First-principles data

B6Eu3Rh8 [Fmmm, #69]
functional: r2SCAN
mean interband ε″ (800–2500 nm): 30

BMnTa [Pmma, #51]
functional: r2SCAN
total ms (with SOC): 0.28 μB per formula unit

SrCaSn2 [P4/mmm]
functional: r2SCAN
DOS at the Fermi level: 0.28 per eV per atom

Ba5Ag4Zn [P4/mmm]
functional: r2SCAN
color coordinate L*: 65
a*: -3
CIELAB yellow-blue coordinate b*: -20
chroma C*: 20